Task: estimate the DFT-r2SCAN result for an extra Pb atom in organosilicate glass (SiCOH) with CH2 as a quarter of its bridges (charge +1, mean over cells' lowest sites) (remark: the glass is a bond-switching model).
Answer: Bader charge of Pb 0.86 e and net spin moment 1 μB

Q: What does r²SCAN+rVV10 give for single Pb atom on S-deficient freestanding monolayer 1H-WS₂, two neighbouring S atoms removed from the top surface (adsorbed from above)?
A: The Bader charge of Pb is 0.52 e, the Hirshfeld moment of Pb is 0.33 μB, the net spin moment is 2 μB and the shortest Pb-W distance is 3.03 Å.

Task: estimate the DFT-r2SCAN result for cleavage through a sheet of Pb on Ru sites in the (0001) plane of Ru (space group P63/mmc) (3.95 Pb per nm² or 1 per 4 primitive cells of the plane, neutral cell, cut between atomic planes 2.13 Å apart, with Pb in the crystal before cleaving) (remark: r2SCAN probably overstates the clean faces' magnetism).
Answer: Bader charge of Pb 0.43 e, shortest Pb-Ru distance 2.704 Å and expansion normal to the sheet 0.17 Å